Calculated properties

GGA-PBEsol run on Nb2TiVO8 in C2/m, #12 finished: unit-cell edge length a = 9.392 Å, b-axis lattice constant = 5.933 Å, unit-cell edge length c = 4.700 Å, volumetric mass density = 5.232 g cm⁻³, mean NN distance = 1.977 Å, β angle of the conventional unit cell = 90.86 degrees
GGA-PBE run on ScGa2AlO6 in Cm, #8, at p = 10 GPa finished: unit-cell edge length a = 11.01 Å, b-axis lattice constant = 2.991 Å, unit-cell edge length c = 6.362 Å, volumetric mass density = 5.056 g cm⁻³, mean NN distance = 1.890 Å, minimum first-shell distance around Ga = 1.824 Å
r2SCAN meta-GGA run on PdPtSi2 in Pmn2_1, #31 finished: unit-cell edge length a = 3.564 Å, b-axis lattice constant = 5.579 Å, unit-cell edge length c = 6.014 Å, volumetric mass density = 9.934 g cm⁻³, mean NN distance = 2.424 Å, minimum first-shell distance around Pd = 2.413 Å
GGA-PBE run on BaZrFe4P4 in C2/m, #12, biaxial ε∥ = +1.6%, (100) plane finished: unit-cell edge length a = 10.48 Å, b-axis lattice constant = 3.908 Å, unit-cell edge length c = 7.909 Å, volumetric mass density = 6.356 g cm⁻³, mean NN distance = 2.366 Å, minimum first-shell distance around Zr = 3.021 Å